DFT results

| Compound | Space group | System | Theory | Result |
|---|---|---|---|---|
| MnSiO₃ | No. 148 | (0001) in-plane biaxial strain of -0.8% | HISS | calculated bandgap 6.6 eV |
| Cu₂SiS₃ | No. 36 | (010) in-plane biaxial strain of +1.5% | DFT-r2SCAN | static dielectric constant 10 |
| Au₃CuCl₄ | No. 121 | - | SOGGA11-X | calculated direct gap Eg,dir 2.867 eV |
| WRh2Cu | I4/mmm | - | DFT-HSE06 | D(E) averaged from about 0.2 eV below to about 0.2 eV above EF 0.347 states/eV per atom; average electron speed at the Fermi level 6.979 10⁵ m/s |
| Ti₂CoAl₂ | No. 107 | - | DFT (LDA) | D(E) averaged from about 0.4 eV below to about 0.4 eV above EF 0.788 states/eV per atom |
| PtRh₂Cd | No. 65 | constrained to the PtRh₂Zn lattice | PBEsol+DMFT | largest screened d-shell local moment in the paramagnetic phase 0.100 Bohr magnetons; largest instantaneous d-shell magnetic moment 1.185 Bohr magnetons; quasiparticle mass enhancement factor m*/mb 1.155 |
| RuAl3 | C2/c | - | AM05 | D(E) averaged from about 0.2 eV below to about 0.2 eV above EF 0.695 states/eV per atom |
| CaCo₂Si₂ | No. 139 | +3% uniaxial deformation along [110] | BEEF-vdW | D(E) averaged from about 0.2 eV below to about 0.2 eV above EF 0.544 states/eV per atom; E_strained − E_unstrained 8.636 meV atom⁻¹; tension-positive uniaxial stress 5.675 GPa |
| SrAgPO4 | Cmcm | - | WC | volume per atom 14 A^3/atom |
| MgZn4S4Se | R3m | +3% biaxial strain in the (0001) plane | PET-OMat-S (machine-learned potential) | E_strained − E_unstrained 14.53 meV atom⁻¹; ⟨σ∥⟩ (tension positive) 3.456 GPa |
| Rb2K2BeAsP | R3m | -3% uniaxial strain along [11-20], other dimensions held | r2SCAN0 | calculated bandgap 2.4 eV |
| Sr₃Ca₃SnS₈ | No. 166 | +3% [112̄0] uniaxial strain, lateral dimensions fixed | DFT-r2SCAN | E_strained − E_unstrained 6.305 meV atom⁻¹; tension-positive uniaxial stress 2.477 GPa |